C12H10Cl2Cu2N2 (P21/c) / r²SCAN+rVV10 shifted to the HSE06 gap / RI at 589 nm (vibration direction 23° from a): 1.76 / principal index of refraction at λ = 589 nm with vibration direction 27° from c: 2.05 / refractive index n_b at 589 nm: 3.53
C5H4Br2S4 (P21/c) / r²SCAN+rVV10 shifted to the HSE06 gap / RI at 589 nm (vibration direction 34° from a): 1.91 / refractive index n_b at 589 nm: 2.17 / principal index of refraction at λ = 589 nm with vibration direction 41° from c: 2.43
Tl2TiGe3O9 (P63/m) / r²SCAN shifted to the HSE06 gap / ordinary refractive index at 589 nm: 2.06 / refractive index n in the crystallographic c direction at λ = 589 nm: 2.10
KThBr5 (Cmcm) / r²SCAN+rVV10 shifted to the HSE06 gap / refractive index n along [100] at λ = 589 nm: 1.87 / refractive index n_b at 589 nm: 1.93 / refractive index n in the crystallographic c direction at λ = 589 nm: 1.89